| Formula | Symmetry | Theory | Bulk modulus [GPa] |
|---|---|---|---|
| Ga3Zn3La | P21/m | DFT-r2SCAN | 73 |